DFT results

When the (110) surface of Cs3BrI2 (space group P4/mmm) (12.5 Å film) is calculated with RPBE, the CBM depth below vacuum is 1.18 eV.
We ran LDA on Al$_{3}$TiC$_{3}$ (space group P6$_{3}$/mmc, no. 194) and found that its D(E) averaged from about 0.4 eV below to about 0.4 eV above E$_{F}$ is 0.218 states/eV per atom.